monoclinic HfO₂, Ca_Hf–Mg_Hf pair; PBE0 (remark: the host may rearrange around Ca_Hf–Mg_Hf(-2)); complex binding energy (positive means attraction) for Ca_Hf[-2] + Mg_Hf[0] ⇌ (Ca_Hf-Mg_Hf)[-2] 0.81 eV